Computed values

Calculations on a vacancy of Si next to interstitial H in α-quartz SiO2 in P3221 (charge +1, spin 1, about C1 symmetry, nucleus: O with 2 Si at 1.69 to 1.70 Å, part of the defect, 2.87 Å from the atom with the most spin) with r2SCAN on HSE06 geometries yield an electric quadrupole interaction constant eQV_zz/h of O-17 of -7.48 MHz and a net unpaired spin inside the atomic Voronoi polyhedron of 0.001 electrons.
With r2SCAN on HSE06 geometries, we obtain for an interstitial tungsten atom in monoclinic HfO2 in P21/c (charge +3, spin 1/2, about C1 symmetry, nucleus: O with 3 Hf at 2.12 to 2.40 Å and 1 W at 2.13 Å, 2.13 Å from the atom with the most spin) an electric quadrupole interaction constant eQV_zz/h of O-17 of -3.86 MHz and a net unpaired spin inside the atomic Voronoi polyhedron of 0.033 electrons.
With r2SCAN on HSE06 geometries, we obtain for the carbon–hydrogen complex (C_Al–H_i) in alpha-Al2O3 (charge -1, spin 1/2, about C1 symmetry, nucleus: O with 1 C at 1.40 Å and 3 Al at 1.83 to 2.20 Å, 1.4 Å from the atom with the most spin) (remark: this charge is never the stable one) an electric quadrupole interaction constant eQV_zz/h of O-17 of -7.89 MHz and a net unpaired spin inside the atomic Voronoi polyhedron of 0.077 electrons.